Relaxed structures from a DFT study of an O vacancy near the interface of SiO2 on the polar faces of 4H-SiC (model 3)

They can include metastable forms and reference structures, such as a clean host or a free molecule. Learned potentials proposed many of the starting structures, and made any amorphous part.

A periodic cell (C91H8O61Si119, charge +2), relaxed in HSE06:
279
Lattice="11.0972 0 0 -0.4268 11.089 0 -0.2774 0.1456 26.3739" pbc="T T T"
C 4.116 4.497 0.61
C 3.269 7.486 0.594
C 8.028 0.789 0.68
C 5.026 1.526 0.709
C 10.126 3.012 0.74
C 7.13 3.766 0.685
C 5.504 9.645 0.687
C 0.034 0.055 0.754
C 1.954 2.183 0.754
C 1.15 5.22 0.754
C 9.292 5.967 0.801
C 6.308 6.71 0.768
C 0.329 8.171 0.801
C 8.508 8.983 0.823
C 2.406 10.412 0.835
Si 3.71 2.751 1.239
Si 9.768 1.263 1.28
Si 6.734 2.027 1.314
Si 0.723 3.496 1.343
Si 8.845 4.242 1.327
Si 5.844 4.982 1.307
Si 2.861 5.74 1.269
Si 5.007 7.941 1.305
Si 4.182 10.884 1.284
Si -0.109 6.455 1.374
Si 8.025 7.205 1.351
Si 2.024 8.659 1.377
Si 10.226 9.446 1.411
Si 7.171 10.183 1.374
Si 1.622 0.544 1.625
C 9.727 1.271 3.207
C 6.727 2.018 3.206
C 3.722 2.758 3.17
C 0.745 3.494 3.237
C 8.853 4.232 3.224
C 5.858 4.976 3.2
C 2.884 5.726 3.183
C 8.015 7.212 3.238
C 5.008 7.937 3.204
C 7.164 10.159 3.248
C 4.167 10.884 3.203
C -0.1 6.454 3.26
C 2.038 8.662 3.266
C 10.175 9.422 3.29
C 1.613 0.539 3.417
Si 6.3 0.294 3.845
Si 8.439 2.504 3.836
Si 5.436 3.251 3.817
Si 2.457 3.996 3.824
Si 7.575 5.47 3.836
Si 4.583 6.21 3.828
Si 6.723 8.428 3.846
Si 3.344 1.043 3.881
Si 0.309 1.788 3.904
Si 10.563 4.73 3.859
Si 1.609 6.938 3.867
Si 9.725 7.691 3.878
Si 3.742 9.164 3.857
Si 0.766 9.881 3.941
Si 8.878 10.648 3.872
C 6.305 0.287 5.745
C 8.44 2.504 5.742
C 5.446 3.248 5.724
C 2.463 3.99 5.733
C 7.581 5.467 5.739
C 4.59 6.207 5.731
C 6.726 8.42 5.746
C 3.331 1.036 5.772
C 0.321 1.779 5.789
C 10.574 4.73 5.759
C 1.612 6.941 5.765
C 9.721 7.687 5.775
C 3.742 9.164 5.757
C 0.762 9.892 5.819
C 8.871 10.64 5.769
Si 6.729 2.014 6.344
Si 5.87 4.975 6.342
Si 1.612 0.544 6.39
Si 9.716 1.276 6.378
Si 3.745 2.764 6.356
Si 0.759 3.504 6.377
Si 8.867 4.235 6.354
Si 2.889 5.709 6.361
Si -0.095 6.454 6.379
Si 8.01 7.191 6.362
Si 5.019 7.927 6.358
Si 2.042 8.659 6.394
Si 10.145 9.407 6.404
Si 7.16 10.141 6.364
Si 4.176 10.885 6.37
C 6.732 2.008 8.239
C 3.741 2.759 8.246
C 8.878 4.237 8.25
C 5.872 4.975 8.241
C 1.607 0.54 8.294
C 9.723 1.268 8.265
C 0.765 3.498 8.279
C 2.886 5.707 8.26
C -0.09 6.458 8.281
C 8.018 7.19 8.259
C 5.019 7.923 8.254
C 2.037 8.661 8.292
C 10.148 9.407 8.306
C 7.165 10.131 8.265
C 4.17 10.88 8.26
Si 7.164 3.743 8.833
Si 8.019 0.771 8.861
Si 5.014 1.526 8.852
Si 2.049 2.266 8.898
Si 10.15 2.988 8.871
Si 4.162 4.475 8.867
Si 1.183 5.223 8.897
Si 9.301 5.967 8.88
Si 6.313 6.702 8.86
Si 3.316 7.424 8.885
Si 0.328 8.178 8.924
Si 8.447 8.902 8.913
Si 5.452 9.646 8.867
Si 2.463 10.39 8.887
Si 10.566 11.133 8.921
C 8.02 0.759 10.749
C 5.011 1.525 10.745
C 7.172 3.746 10.712
C 2.06 2.263 10.818
C 10.153 2.975 10.769
C 4.157 4.474 10.767
C 1.179 5.219 10.812
C 9.315 5.971 10.788
C 6.318 6.708 10.757
C 3.31 7.417 10.79
C 8.458 8.889 10.842
C 5.45 9.641 10.765
C 2.463 10.388 10.787
C 0.331 8.184 10.858
C -0.535 11.135 10.851
Si 6.736 2.01 11.274
Si 8.887 4.233 11.315
Si 5.879 4.975 11.297
Si 4.177 10.886 11.347
Si 1.617 0.533 11.411
Si 9.684 1.277 11.442
Si 3.777 2.763 11.432
Si 0.754 3.481 11.38
Si 2.886 5.695 11.419
Si 8.017 7.153 11.445
Si 5.018 7.913 11.36
Si 2.054 8.667 11.408
Si 7.163 10.128 11.374
Si -0.085 6.454 11.451
Si 10.149 9.416 11.504
C 6.733 1.991 13.094
C 5.863 4.987 13.124
C 8.924 4.248 13.166
C 4.192 10.892 13.247
C 1.63 0.541 13.31
C 0.749 3.463 13.282
C 5.005 7.89 13.274
C 2.08 8.677 13.321
C 7.148 10.107 13.257
C 9.644 1.29 13.425
C 3.819 2.777 13.429
C 2.887 5.683 13.361
C -0.056 6.454 13.424
C 8.004 7.112 13.412
C 10.159 9.431 13.495
Si 6.337 0.328 13.755
Si 10.565 4.704 13.815
Si 6.708 8.377 13.842
Si 3.802 9.176 13.814
Si 3.363 1.037 13.893
Si 0.303 1.724 13.863
Si 8.29 2.641 13.879
Si 5.666 3.297 13.878
Si 2.452 3.951 13.933
Si 7.533 5.263 13.89
Si 4.631 6.133 13.852
Si 1.684 6.975 13.994
Si 9.708 7.661 14.035
Si 0.837 9.918 13.984
Si 8.778 10.637 14.023
C 7.167 3.725 15.113
O 6.42 0.517 15.38
O 3.422 0.836 15.536
O 0.372 1.798 15.54
O 4.793 5.95 15.474
H 9.695 7.603 15.522
O 6.474 8.366 15.462
O 2.122 3.836 15.592
O 10.559 4.401 15.602
O 1.918 7.217 15.618
O 1.275 9.968 15.609
O 3.951 9.405 15.694
O 8.419 10.628 15.657
Si 0.731 3.226 16.119
H 7.143 3.712 16.198
Si 2.657 10.522 16.241
Si 7.083 11.106 16.467
Si 5.414 8.84 16.557
Si 4.609 6.052 17.067
Si 1.858 6.81 17.186
Si 10.538 4.911 17.279
O 0.45 6.1 17.314
O 6.197 10.009 17.326
O 7.902 1.209 17.452
O 3.08 5.817 17.497
O 4.962 7.608 17.464
O 0.242 3.524 17.636
O 5.491 4.955 17.812
O 2.75 10.647 17.801
O 9.298 5.47 18.098
O 1.833 7.899 18.372
Si 7.589 1.699 18.949
O 7.027 3.214 18.926
Si 5.732 4.144 19.198
O 10.527 7.674 19.404
Si 2.58 10.596 19.425
Si 9.613 6.33 19.518
O 4.475 3.22 19.611
O 6.506 0.731 19.666
Si 0.924 8.266 19.698
O 8.982 1.638 19.764
O 1.154 9.88 19.763
O 3.82 9.673 19.91
O 3.035 1.017 19.996
O 8.166 6.763 20.026
O 6.027 5.238 20.339
O 10.425 5.221 20.374
O 5.846 7.891 20.485
Si 3.832 2.236 20.741
Si 6.758 6.597 20.811
Si 4.768 8.974 21.036
O 1.383 7.688 21.139
Si 6.263 0.641 21.283
Si 9.047 1.702 21.38
O 4.988 1.556 21.641
O 2.907 3.106 21.718
O 5.591 10.194 21.718
O 9.44 3.194 21.795
Si 10.355 4.51 21.839
O 10.09 0.648 21.996
O 7.578 1.295 21.951
O 3.805 8.177 22.036
O 2.771 5.742 22.078
Si 2.466 7.318 22.301
O 7.094 6.429 22.378
O 0.692 4.177 22.453
Si 2.294 4.295 22.625
O 9.607 5.572 22.765
O 8.762 9.63 23.277
Si 8.232 6.01 23.445
Si 9.495 11.064 23.454
O 2.019 7.628 23.855
O -0.131 11.064 24.115
O 2.714 4.206 24.193
O 8.659 7.279 24.323
Si 8.065 8.747 24.441
O 9.006 0.831 24.459
O 7.748 4.911 24.488
O 6.459 8.636 24.531
O 5.273 4.138 24.619
O 7.131 2.432 24.676
O 3.966 9.113 24.696
O 5.946 11.111 24.682
O 4.062 6.411 24.761
Si 3.914 4.83 25.116
Si 3.167 7.741 25.059
Si 7.581 0.995 25.203
Si 6.749 3.878 25.206
Si 5.386 9.679 25.207
Si 0.82 0.404 25.572
O 1.365 1.972 25.729
O 8.544 9.428 25.814
O 1.737 10.555 25.802
H 4.757 1.653 25.985
H 9.883 3.18 26.016
H 0.817 5.357 26.031
H 6.048 6.858 26.048
H 9.048 6.129 26.087
H 0.05 8.328 26.078

A periodic cell (C91H8O61Si119, charge +1, net moment 1 μB), relaxed in HSE06:
279
Lattice="11.0972 0 0 -0.4268 11.089 0 -0.2774 0.1456 26.3739" pbc="T T T"
C 4.117 4.494 0.608
C 3.271 7.484 0.586
C 8.031 0.788 0.679
C 5.027 1.525 0.708
C 10.127 3.012 0.739
C 7.132 3.765 0.682
C 5.506 9.645 0.684
C 0.036 0.054 0.754
C 1.955 2.182 0.755
C 1.15 5.219 0.752
C 9.293 5.966 0.8
C 6.309 6.709 0.767
C 0.33 8.171 0.799
C 8.51 8.981 0.821
C 2.409 10.411 0.835
Si 3.712 2.75 1.241
Si 9.77 1.263 1.282
Si 6.736 2.027 1.314
Si 0.724 3.496 1.344
Si 8.846 4.241 1.328
Si 5.845 4.981 1.307
Si 2.862 5.74 1.266
Si 5.008 7.94 1.302
Si 4.184 10.883 1.285
Si -0.108 6.454 1.374
Si 8.027 7.204 1.352
Si 2.027 8.658 1.374
Si 10.227 9.445 1.412
Si 7.173 10.182 1.372
Si 1.623 0.543 1.626
C 9.728 1.272 3.206
C 6.727 2.019 3.204
C 3.722 2.758 3.169
C 0.746 3.495 3.236
C 8.853 4.233 3.222
C 5.858 4.976 3.198
C 2.884 5.727 3.179
C 8.015 7.213 3.237
C 5.008 7.937 3.2
C 7.165 10.159 3.244
C 4.168 10.884 3.201
C -0.099 6.455 3.257
C 2.039 8.662 3.262
C 10.176 9.423 3.289
C 1.613 0.54 3.417
Si 6.301 0.294 3.846
Si 8.439 2.505 3.838
Si 5.436 3.251 3.819
Si 2.458 3.997 3.826
Si 7.575 5.471 3.838
Si 4.583 6.211 3.829
Si 6.723 8.429 3.847
Si 3.344 1.044 3.884
Si 0.31 1.789 3.907
Si 10.564 4.731 3.861
Si 1.61 6.939 3.868
Si 9.725 7.692 3.88
Si 3.742 9.165 3.858
Si 0.767 9.882 3.943
Si 8.879 10.649 3.873
C 6.304 0.288 5.742
C 8.44 2.506 5.74
C 5.445 3.249 5.723
C 2.463 3.992 5.732
C 7.58 5.469 5.737
C 4.588 6.21 5.728
C 6.725 8.423 5.744
C 3.331 1.038 5.772
C 0.321 1.781 5.788
C 10.573 4.732 5.757
C 1.612 6.943 5.762
C 9.721 7.689 5.773
C 3.741 9.166 5.755
C 0.762 9.895 5.818
C 8.871 10.643 5.768
Si 6.728 2.015 6.347
Si 5.868 4.978 6.344
Si 1.611 0.547 6.397
Si 9.715 1.279 6.383
Si 3.743 2.766 6.362
Si 0.759 3.506 6.382
Si 8.866 4.237 6.357
Si 2.888 5.712 6.366
Si -0.095 6.456 6.384
Si 8.009 7.194 6.365
Si 5.018 7.929 6.361
Si 2.042 8.662 6.399
Si 10.144 9.41 6.408
Si 7.16 10.144 6.368
Si 4.175 10.887 6.374
C 6.729 2.01 8.236
C 3.737 2.762 8.247
C 8.877 4.239 8.246
C 5.867 4.978 8.236
C 1.606 0.546 8.296
C 9.722 1.272 8.263
C 0.764 3.502 8.277
C 2.884 5.71 8.259
C -0.09 6.462 8.279
C 8.016 7.194 8.255
C 5.017 7.926 8.252
C 2.036 8.664 8.29
C 10.146 9.412 8.303
C 7.163 10.135 8.263
C 4.168 10.883 8.259
Si 7.16 3.745 8.831
Si 10.991 0.05 8.929
Si 8.02 0.777 8.867
Si 5.011 1.529 8.858
Si 2.044 2.273 8.912
Si 10.151 2.992 8.879
Si 4.158 4.478 8.874
Si 1.181 5.226 8.908
Si 9.3 5.971 8.882
Si 6.311 6.705 8.863
Si 3.313 7.426 8.892
Si 0.327 8.183 8.929
Si 8.446 8.905 8.917
Si 5.451 9.649 8.871
Si 2.461 10.394 8.894
C 5.005 1.529 10.745
C 7.164 3.748 10.698
C 8.023 0.766 10.752
C 2.05 2.275 10.827
C 10.153 2.981 10.768
C 4.151 4.477 10.768
C 1.175 5.224 10.815
C 9.313 5.977 10.777
C 6.317 6.711 10.753
C 3.307 7.417 10.794
C 0.329 8.191 10.85
C 8.457 8.894 10.838
C 5.45 9.644 10.763
C 2.459 10.394 10.787
C -0.538 11.143 10.851
Si 6.732 2.016 11.276
Si 8.88 4.237 11.307
Si 5.875 4.977 11.297
Si 4.175 10.889 11.348
Si 1.613 0.544 11.423
Si 3.768 2.769 11.448
Si 0.742 3.495 11.422
Si 2.879 5.692 11.438
Si 8.018 7.155 11.447
Si 5.017 7.915 11.362
Si 2.05 8.671 11.413
Si 7.165 10.134 11.376
Si 9.688 1.289 11.463
Si -0.088 6.461 11.46
Si 10.149 9.424 11.505
C 6.728 1.995 13.091
C 8.904 4.25 13.128
C 5.857 4.989 13.117
C 4.194 10.89 13.244
C 1.626 0.554 13.31
C 0.722 3.493 13.317
C 5.008 7.891 13.27
C 2.077 8.678 13.322
C 7.152 10.114 13.253
C 9.652 1.307 13.445
C 3.806 2.781 13.432
C 2.88 5.676 13.379
C -0.063 6.468 13.393
C 8.005 7.116 13.406
C 10.16 9.444 13.483
Si 6.338 0.333 13.75
Si 6.714 8.38 13.835
Si 3.801 9.172 13.808
Si 3.361 1.036 13.885
Si 0.314 1.767 13.931
Si 8.29 2.659 13.874
Si 5.656 3.3 13.878
Si 10.512 4.732 13.893
Si 7.535 5.257 13.881
Si 4.627 6.131 13.85
Si 2.416 3.941 13.996
Si 1.666 6.968 13.991
Si 9.716 7.669 14.027
Si 0.836 9.931 13.98
Si 8.785 10.651 14.021
C 7.154 3.729 15.101
O 6.422 0.516 15.376
O 3.437 0.819 15.53
O 10.159 4.749 15.511
O 4.828 5.964 15.47
H 9.708 7.646 15.511
O 6.486 8.376 15.454
O 0.452 1.749 15.564
O 2.147 3.791 15.635
O 1.893 7.191 15.617
O 1.281 9.959 15.607
O 3.959 9.391 15.689
O 8.421 10.622 15.655
H 7.155 3.731 16.186
Si 2.665 10.505 16.234
Si 7.087 11.105 16.458
Si 1.282 2.724 16.579
Si 5.426 8.837 16.552
Si 10.517 4.843 17.084
Si 4.647 6.051 17.062
Si 1.857 6.741 17.175
O 6.2 10.012 17.323
O 7.907 1.205 17.447
O 0.521 5.949 17.361
O 0.117 3.438 17.487
O 3.127 5.809 17.492
O 5.002 7.604 17.47
O 5.524 4.947 17.811
O 2.777 10.623 17.795
O 9.348 5.419 18.05
O 1.841 7.864 18.34
Si 7.606 1.689 18.944
O 7.038 3.198 18.948
Si 5.745 4.134 19.196
Si 9.649 6.255 19.44
O 10.546 7.626 19.383
Si 2.596 10.562 19.415
O 4.486 3.204 19.607
O 6.527 0.71 19.662
Si 0.938 8.222 19.665
O 1.172 9.842 19.746
O 8.995 1.618 19.766
O 3.839 9.642 19.904
O 3.056 0.981 20.001
O 8.198 6.702 19.972
O 6.028 5.224 20.345
O 10.437 5.191 20.382
O 5.894 7.879 20.468
Si 3.849 2.21 20.732
Si 6.805 6.576 20.774
Si 4.798 8.943 21.018
O 1.413 7.661 21.114
Si 6.28 0.617 21.275
Si 9.056 1.688 21.378
O 5.009 1.536 21.636
O 2.927 3.074 21.722
O 5.604 10.17 21.713
O 9.437 3.179 21.809
Si 10.367 4.489 21.835
O 10.107 0.642 21.998
O 7.594 1.264 21.955
O 3.843 8.132 22.02
O 2.784 5.712 22.075
O 7.147 6.425 22.347
Si 2.489 7.293 22.276
O 0.705 4.136 22.446
Si 2.303 4.265 22.617
O 9.644 5.537 22.802
O 8.768 9.627 23.276
Si 8.258 6.003 23.435
Si 9.503 11.06 23.452
O 2.04 7.617 23.832
O -0.124 11.056 24.118
O 2.717 4.191 24.192
O 8.676 7.276 24.315
Si 8.075 8.74 24.438
O 9.017 0.823 24.463
O 7.733 4.928 24.487
O 6.469 8.632 24.534
O 5.271 4.116 24.622
O 7.152 2.436 24.674
O 3.977 9.106 24.689
O 5.953 11.11 24.681
O 4.072 6.399 24.76
Si 3.175 7.732 25.045
Si 3.915 4.818 25.113
Si 7.589 0.994 25.2
Si 6.753 3.878 25.203
Si 5.394 9.676 25.204
Si 0.823 0.402 25.574
O 1.366 1.97 25.729
O 8.552 9.421 25.813
O 1.742 10.556 25.802
H 4.757 1.654 25.984
H 9.884 3.18 26.015
H 0.816 5.356 26.029
H 6.052 6.855 26.046
H 9.048 6.129 26.085
H 0.049 8.327 26.076

A periodic cell (C91H8O61Si119), relaxed in HSE06:
279
Lattice="11.0972 0 0 -0.4268 11.089 0 -0.2774 0.1456 26.3739" pbc="T T T"
C 4.11 4.502 0.627
C 3.272 7.488 0.589
C 8.029 0.796 0.676
C 5.023 1.531 0.712
C 10.125 3.018 0.738
C 7.122 3.77 0.681
C 5.503 9.653 0.683
C 0.035 0.059 0.756
C 1.953 2.187 0.759
C 1.149 5.226 0.756
C 9.291 5.972 0.794
C 6.308 6.716 0.769
C 0.33 8.176 0.8
C 8.51 8.985 0.821
C 2.408 10.416 0.839
Si 9.769 1.269 1.284
Si 6.732 2.032 1.317
Si 3.708 2.755 1.252
Si 0.723 3.502 1.348
Si 8.841 4.247 1.324
Si 5.84 4.988 1.314
Si 2.859 5.747 1.279
Si 5.007 7.946 1.306
Si 4.183 10.889 1.292
Si -0.11 6.46 1.376
Si 8.025 7.209 1.354
Si 2.027 8.662 1.378
Si 10.227 9.45 1.416
Si 7.173 10.188 1.37
Si 1.623 0.548 1.631
C 9.728 1.278 3.205
C 6.726 2.024 3.204
C 3.72 2.763 3.175
C 0.745 3.501 3.238
C 8.851 4.239 3.217
C 5.856 4.983 3.201
C 2.882 5.735 3.187
C 8.015 7.218 3.237
C 5.007 7.944 3.202
C 7.165 10.165 3.242
C 4.167 10.89 3.204
C -0.1 6.462 3.257
C 2.039 8.668 3.264
C 10.177 9.428 3.29
C 1.613 0.545 3.419
Si 8.438 2.511 3.839
Si 5.436 3.258 3.824
Si 2.457 4.004 3.834
Si 7.574 5.477 3.841
Si 4.582 6.219 3.836
Si 6.3 0.299 3.85
Si 3.344 1.05 3.892
Si 0.31 1.795 3.912
Si 10.563 4.738 3.864
Si 1.608 6.947 3.876
Si 9.725 7.698 3.884
Si 6.721 8.434 3.851
Si 3.742 9.17 3.865
Si 8.879 10.654 3.876
Si 0.768 9.887 3.95
C 6.303 0.294 5.742
C 8.44 2.512 5.736
C 5.445 3.256 5.721
C 2.464 4.001 5.735
C 7.58 5.475 5.735
C 4.589 6.217 5.731
C 6.723 8.427 5.743
C 3.332 1.045 5.775
C 0.323 1.788 5.789
C 10.574 4.74 5.756
C 1.613 6.951 5.767
C 9.722 7.695 5.772
C 3.741 9.172 5.759
C 0.764 9.9 5.821
C 8.871 10.647 5.766
Si 6.727 2.022 6.349
Si 1.614 0.552 6.406
Si 9.716 1.284 6.384
Si 3.745 2.774 6.37
Si 0.76 3.514 6.386
Si 8.866 4.243 6.357
Si 5.869 4.984 6.35
Si 2.89 5.721 6.378
Si -0.093 6.465 6.391
Si 8.01 7.2 6.369
Si 5.016 7.935 6.373
Si 2.044 8.668 6.414
Si 10.146 9.414 6.415
Si 7.159 10.147 6.371
Si 4.175 10.893 6.384
C 6.727 2.017 8.23
C 3.74 2.771 8.249
C 8.877 4.246 8.237
C 5.868 4.983 8.235
C 1.611 0.551 8.298
C 9.722 1.278 8.257
C 0.767 3.512 8.273
C 2.888 5.723 8.267
C -0.085 6.473 8.28
C 8.019 7.2 8.251
C 5.014 7.931 8.261
C 2.04 8.672 8.302
C 10.151 9.416 8.304
C 7.162 10.137 8.256
C 4.168 10.888 8.264
Si 7.163 3.751 8.834
Si 10.995 0.055 8.93
Si 8.014 0.779 8.857
Si 5.01 1.533 8.868
Si 2.047 2.281 8.916
Si 10.152 3.001 8.873
Si 4.158 4.488 8.886
Si 1.187 5.238 8.914
Si 9.305 5.976 8.881
Si 6.313 6.71 8.867
Si 3.311 7.436 8.926
Si 8.449 8.912 8.919
Si 5.45 9.654 8.884
Si 2.463 10.399 8.918
Si 0.335 8.193 8.95
C 8.009 0.765 10.725
C 5.002 1.529 10.748
C 10.157 2.99 10.75
C 7.172 3.753 10.697
C 6.323 6.713 10.742
C -0.108 0.062 10.837
C 2.055 2.286 10.818
C 4.152 4.488 10.777
C 1.183 5.24 10.811
C 9.325 5.98 10.764
C 3.303 7.431 10.836
C 8.461 8.901 10.829
C 5.448 9.646 10.767
C 2.461 10.402 10.812
C 0.342 8.205 10.871
Si 6.73 2.017 11.272
Si 8.892 4.244 11.312
Si 5.881 4.983 11.298
Si 1.614 0.559 11.431
Si 9.672 1.29 11.417
Si 0.749 3.512 11.404
Si 8.03 7.154 11.431
Si 5.029 7.916 11.39
Si 7.161 10.136 11.379
Si 4.178 10.887 11.389
Si 3.772 2.775 11.457
Si 2.879 5.699 11.477
Si -0.081 6.471 11.469
Si 2.055 8.695 11.502
Si 10.154 9.435 11.513
C 6.727 1.995 13.079
C 8.928 4.255 13.138
C 5.867 4.988 13.112
C 1.615 0.595 13.309
C 9.614 1.301 13.335
C 0.728 3.514 13.278
C 5.036 7.882 13.264
C 7.148 10.111 13.252
C 4.199 10.88 13.274
C 3.815 2.778 13.421
C 2.874 5.675 13.439
C -0.057 6.479 13.39
C 8.035 7.104 13.352
C 2.086 8.725 13.445
C 10.158 9.461 13.47
Si 6.333 0.334 13.761
Si 0.24 1.797 13.822
Si 8.291 2.654 13.846
Si 6.752 8.353 13.828
Si 3.373 1.027 13.906
Si 5.661 3.3 13.869
Si 10.542 4.742 13.906
Si 7.547 5.263 13.869
Si 4.644 6.138 13.858
Si 2.413 3.898 14.024
Si 1.65 6.992 14.043
Si 9.72 7.681 14.008
Si 3.865 9.161 13.973
Si 8.784 10.666 13.987
Si 0.804 10.008 14.064
C 7.169 3.727 15.089
O 6.455 0.56 15.376
O 0.062 1.875 15.432
O 3.431 0.855 15.534
O 4.872 5.937 15.469
H 9.694 7.647 15.491
O 6.741 8.263 15.452
O 2.115 3.567 15.644
O 10.316 4.747 15.55
O 4.252 9.128 15.604
O 8.466 10.699 15.622
O 1.728 7.178 15.684
O 0.965 10.314 15.701
H 7.17 3.719 16.173
Si 7.118 11.115 16.438
Si 2.245 0.376 16.541
Si 1.149 2.476 16.48
Si 5.59 8.741 16.479
Si 10.646 4.736 17.135
Si 4.742 6.053 17.064
Si 1.862 6.755 17.238
O 6.323 9.954 17.264
O 7.899 1.216 17.454
O 0.194 3.289 17.534
O 3.214 5.943 17.502
O 5.288 7.521 17.494
O 0.674 5.771 17.561
O 5.493 4.836 17.794
O 2.468 10.833 17.867
O 9.421 5.323 18.038
O 1.778 7.884 18.396
Si 7.587 1.665 18.952
O 7.009 3.169 19.03
Si 5.693 4.091 19.21
Si 9.615 6.201 19.416
O 10.483 7.592 19.397
Si 2.473 10.593 19.46
O 4.432 3.163 19.64
O 6.514 0.676 19.665
Si 0.865 8.204 19.71
O 8.982 1.587 19.773
O 3.765 9.664 19.843
O 8.128 6.634 19.871
O 1.088 9.819 19.865
O 2.974 0.965 20.175
O 5.941 5.221 20.336
O 10.37 5.174 20.424
O 5.837 7.877 20.436
Si 6.753 6.569 20.712
Si 3.826 2.196 20.806
Si 4.724 8.945 20.95
O 1.315 7.609 21.161
Si 6.263 0.589 21.272
Si 9.043 1.651 21.38
O 5.032 1.548 21.667
O 5.532 10.148 21.689
O 2.942 3.076 21.817
O 9.406 3.139 21.832
Si 10.324 4.457 21.863
O 10.121 0.629 21.998
O 7.596 1.186 21.965
O 3.768 8.142 21.964
O 2.757 5.707 22.105
O 7.151 6.447 22.28
Si 2.441 7.285 22.281
O 0.675 4.118 22.459
Si 2.268 4.27 22.659
O 9.601 5.471 22.865
O 8.775 9.627 23.276
Si 8.207 6.011 23.413
Si 9.51 11.057 23.453
O 2.037 7.612 23.852
O -0.119 11.056 24.124
O 2.651 4.224 24.244
O 8.656 7.277 24.288
Si 8.075 8.744 24.434
O 9.02 0.815 24.466
O 7.598 4.993 24.476
O 6.47 8.653 24.535
O 5.205 4.035 24.647
O 7.19 2.46 24.667
O 3.981 9.101 24.685
O 5.944 11.131 24.685
O 4.085 6.389 24.769
Si 3.184 7.725 25.049
Si 3.887 4.813 25.135
Si 7.592 1.007 25.197
Si 6.71 3.877 25.203
Si 5.389 9.691 25.203
Si 0.825 0.405 25.579
O 1.367 1.973 25.732
O 8.564 9.41 25.812
O 1.745 10.561 25.805
H 4.748 1.66 25.988
H 9.886 3.184 26.014
H 0.82 5.362 26.033
H 6.052 6.859 26.049
H 9.045 6.14 26.078
H 0.051 8.334 26.078
